formula  space group  functional  result
Ti5Ni4P4  I4/m  r2SCAN  elastic constant C11 335 GPa; elastic constant C12 109 GPa; elastic constant C13 140 GPa; elastic constant C33 312 GPa; elastic constant C44 126 GPa; elastic constant C66 110 GPa
Zn3Mn3O8  C2/m  r2SCAN+U  elastic constant C44 66.5 GPa; elastic constant C55 52.3 GPa; elastic constant C66 71.2 GPa; elastic constant C15 -17.4 GPa; elastic constant C25 24.2 GPa; elastic constant C35 5.9 GPa
Ca2Zn7Al  P-4m2  r2SCAN  elastic constant C11 93.2 GPa; elastic constant C12 33.1 GPa; elastic constant C13 59.7 GPa; elastic constant C33 86.6 GPa; elastic constant C44 32.2 GPa; elastic constant C66 28.5 GPa
CaY2HfAs4  P2/m  r2SCAN  elastic constant C11 157 GPa; elastic constant C12 39.8 GPa; elastic constant C13 52.6 GPa; elastic constant C22 152 GPa; elastic constant C23 52.2 GPa; elastic constant C33 140 GPa